{"compound": "monoclinic HfO2", "space_group": "P21/c", "system": "Nb on Hf's site next to interstitial H, net spin 0 μB at charge +2 and 1 μB at charge +1, in a metastable form at charge +1", "method": "HSE06", "remark": "the pair isn't bound at some charges; such barriers missed their lab check, and real ones can be far lower", "Marcus barrier height for electron trapping at the defect with charge +2 [eV]": 0.41}
{"compound": "AlN", "system": "complex of a germanium substitutional on aluminum and an aluminum vacancy, charge -1, spin 1/2, about Cs symmetry, nucleus: Al with 4 N at 1.89 to 1.91 Å, 2.79 Å from the atom with the most spin", "method": "DD-PBE0 on HSE06 geometries", "aluminum-27 nuclear quadrupole coupling eQV_zz/h [MHz]": 2.57, "N↑ − N↓ in the atom's Voronoi cell [electrons]": -0.001}
{"compound": "perovskite-phase NaTaO3", "system": "(110) layer biaxially strained by 0%, P-1 space group", "method": "r2SCAN+rVV10", "remark": "not checked against measurements", "calculated band gap [eV]": 3.3}
{"compound": "CH_ad on the Si termination of tetragonal WSi2(112) already bearing F adatoms at an areal density of 4.8 nm⁻²", "system": "slab cell with a surface area of 1.24 nm²", "method": "rev-vdW-DF2", "remark": "this method missed its lab check on clean surfaces; the surface itself rearranges", "change in adsorption energy relative to the clean surface (positive = weaker binding) [eV]": 0.06}